Simulation summary

* c-boron nitride, zinc on the boron site, charge +1, spin 1, about C3v symmetry, nucleus: B with 4 N at 1.54 to 1.57 Å, 1.54 Å from the atom with the most spin, mean of 6 alike: HSE (remark: in a test radical the isotropic part was over 25% off the all-electron value) isotropic ¹¹B hyperfine coupling a -7.00 MHz, axial ¹¹B hyperfine coupling b (A∥ = a + 2b) 0.87 MHz